According to r2SCAN+rVV10, an O atom (bonded to C; one of 2 alike) of intact adsorbed Mo(CO)6 on pristine tantalum (110) substrate (coverage 0.81 per nm²) has a bond length d(O-C) of 1.15 Å and a perpendicular height above the outermost heavy atom of the adsorbate-free substrate of 4.4 Å.

At the LC-ωPBE-D3(BJ)/SMD//B3LYP-D4 level, Ge–Ge bond scission in Ge(OH)3-GeH3 (Ge cluster model) by aqueous HF2⁻ in the presence of NH4⁺ (3 further explicit waters, etchant at 1 mol/L, its parts already together, associative path) (remark: this method missed its lab check) shows a Gibbs free energy of association of the separated reactants into the reactant complex at 25 °C of 31.5 kJ mol⁻¹, a Gibbs free energy of the first transition state (Ge-F bond formation and H transfer) relative to the separated reactants at 25 °C of 48.5 kJ mol⁻¹, a ΔG(INT1, adduct) at 25 °C relative to separated reactants of 32.9 kJ mol⁻¹, a G(TS2) − G(separated reactants) for the Ge–Ge bond-breaking step at 25 °C of 163.0 kJ mol⁻¹, a ΔG of the second intermediate vs. separated reactants (bond broken, new group bound to the center, 25 °C) of 154.7 kJ mol⁻¹ and a G(TS3, H transfer) − G(isolated reactants) at 25 °C of 158.7 kJ mol⁻¹.

According to r2SCAN+rVV10, the (0001) surface of GaN, three quarters of its topmost gallium atoms capped by NH2 and the remainder by NH3, after exchanging 2.9 NH2 per square nanometer for bromine (1.05 nm² cell) (remark: a rebuilt layer, which a real surface needn't reach; the polar slab has an unscreened field) has a mean net atomic charge (Bader) of added Br with 1 Ga neighbours of -0.60 e and a d(Br-Ga), mean for added Br bonded to 1 Ga of 2.389 Å.

According to RPBE, Mg at the coincidence-site interface formed by Cu(111) and wurtzite-type AlN(0001) with Al termination (one solute atom per 0.72 nm², matched at 13:9 surface cells, rotated by 13.9°, AlN strained by -2.2% and -2.2%) (remark: not checked against measurements; an idealized interface, with no sites tried inside the AlN) has a lowest segregation energy, referenced to a substitutional site in bulk Cu (negative values favour segregation) of -0.13 eV.

At the transition-state theory on RPBE//r2SCAN+rVV10 level, the ligand transfer F* + BI3 → I* + BFI2, which hands I to a top Al atom (originally bonded to 3 O and 3 F) on F-terminated α-Al2O3(0001) (15.3 F/nm²) (1.37 nm² cell) (remark: r2SCAN+rVV10 missed its lab check on barriers; a surface atom is also pulled from its site) shows a log10 of the reaction rate per free site (s⁻¹) from the gas at 1 Torr and 150 °C of -38.3, a log10 of the reaction rate per free site (s⁻¹) from the gas at 1 Torr and 250 °C of -30.8 and a log10 of the reaction rate per free site (s⁻¹) from the gas at 1 Torr and 350 °C of -25.7.

At the binary-encounter-Bethe (BEB) theory on G0W0 levels//ωB97X-D3(BJ) level, gaseous Ba(OH) (name: hydroxobarium) (remark: not checked against measurements; too low, as an outer core shell is left out) shows an electron impact energy at maximum σ_ion of 36 eV.

At the HSE06 on r2SCAN geometries level, a Zn atom (neighbours O at 1.95, 2.02 and 2.15 Å; H at 1.63 Å; nearest metal Zn at 3.09 Å; 1.63 Å from the defect) at two interstitial H from a split H2 (charge 0; as one H on metal and a hydroxyl; the metals nearest to either H are Zn at 1.6 Å, Zn at 1.7 Å, Zn at 2.5 Å, Zn at 2.5 Å and In at 2.7 Å) in amorphous In-Zn oxide (In:Zn = 1:3) (remark: such values missed their lab check; a learned potential made the glass; includes a lasting rearrangement of the glass) shows a ⁶⁷Zn quadrupole coupling C_Q (eQV_zz/h) of 34.5 MHz and an EFG asymmetry parameter η of 0.39.

According to HSE06, vanadium (V, which isn't a vacancy) on Si's site next to a vacancy of Si in 4H-SiC in P63mc (4H polytype, charge -2, spin 1/2, on the hexagonal site of Si and the quasi-cubic site of Si, about C1 symmetry, nucleus: C with 3 Si at 1.79 to 1.81 Å, 3.31 Å from the atom with the most spin) (remark: the ground state is unsure) has a smallest-magnitude principal value of the ¹³C hyperfine tensor of 40.0 MHz, a middle principal component of the carbon-13 HFC tensor (ordered by magnitude) of 40.2 MHz, a ¹³C hyperfine principal value A_zz (largest in magnitude) of 90.6 MHz and a core contribution to A_iso(¹³C) of -18.8 MHz.

According to optB88-vdW//rev-vdW-DF2, the reaction PtCl2(CO)2* → PtCl2(CO)* + CO* on Si-terminated PtSi(011) (axes b < a < c) precovered with 15.8 Si per nm² (1.58 nm² cell) (remark: the same calculation in rev-vdW-DF2 missed its lab check on clean surfaces' barriers; the search may have missed a lower arrangement of the layer; only an estimate, as no saddle converged) has a TS energy vs. gas-phase reactant of -1.21 eV.

According to TASK on r2SCAN geometries, SiGe (F-43m) with Be on 3.12% of the Ge sites (7.3×10²⁰ cm⁻³) (ordered alloy, periodic array of neutral dopants, at the undoped r2SCAN lattice, no spin-orbit coupling) (remark: not checked against measurements) has a dopant scattering strength for holes 0.34 eV from the band edge at scattering vector 0.57 Å⁻¹, as rms matrix element times cell volume of 93 eV Å³.

According to DD-PBE0 on HSE06 geometries, Co at the Hf position in HfZrO4 (hafnium zirconate) in Pc (polar orthorhombic phase, Hf and Zr in alternate (001) planes, charge 0, spin 5/2, about C1 symmetry, nucleus: O with 1 Co at 1.96 Å and 2 Zr at 2.05 to 2.17 Å, 1.96 Å from the atom with the most spin) (remark: a lower, rearranged state exists) has a ¹⁷O hyperfine coupling (A_xx + A_yy + A_zz)/3 of -13.4 MHz, an A_dip(¹⁷O) (A∥ = A_iso + 2A_dip) of -4.20 MHz, a ¹⁷O quadrupolar coupling constant C_Q of -2.92 MHz and a site spin magnetisation (Voronoi-cell integration) of 0.201 electrons.

At the r²SCAN level, an In atom (bonded to 5 O and 1 H; to 5 O without the defect; 2.03 Å from the defect) at interstitial H (charge -1; as H on metal; nearest metals In at 1.8 Å, In at 2.0 Å, Zn at 2.4 Å, Zn at 2.7 Å and In at 3.2 Å) in amorphous In-Ga-Zn oxide (In:Ga:Zn = 2:1:2) (remark: such values missed their lab check, which had only other elements; a learned potential made the glass; usually not the lowest form at this charge) shows a ¹¹⁵In C_Q of -83 MHz and an EFG asymmetry parameter η of 0.51.